Computed values

formula, symmetry, theory, result
BaAmO3, C2/c, r²SCAN, mean Bader charge on barium atoms 1.57 e; mean Bader charge on americium atoms 2.27 e; mean Bader charge on oxygen atoms -1.28 e
Sc4Mg3Co, P4/mmm, r²SCAN, CIELAB lightness 77; CIELAB red-green coordinate a* 1; color parameter b* 0.00; C*ab 1